First-principles data

Q: What does DFT (r2SCAN) give for AuGeAs₂ (#12)?
A: The lowest zone-center optical phonon frequency (negative if imaginary) is 48.07 cm-1.